crystal & symmetry & system & method & net spin on the atom (in its Voronoi cell) [electrons] \\
\hline
4H-SiC & P63mc & vanadium (V, which isn't a vacancy) on Si's site next to interstitial H, 4H polytype, charge +1, spin 1/2, on the quasi-cubic site of Si, about C1 symmetry, nucleus: Si with 4 C at 1.85 to 1.95 Å and 1 V at 2.62 Å, 2.62 Å from the atom with the most spin & DD-PBE0 on HSE06 geometries & 0.018 \\